{"compound": "reduced-density amorphous InGaZnO4 (ρ = 5.24 g cm⁻³)", "system": "O atom (bonded to 1 In and 2 Ga at 1.83 to 2.17 Å), no defects, quench #7", "method": "r2SCAN with semicore states", "remark": "such values missed their lab check; a learned potential made the glass; the sign means little, as η is near 1", "oxygen-17 quadrupolar coupling C_Q [MHz]": 4.90}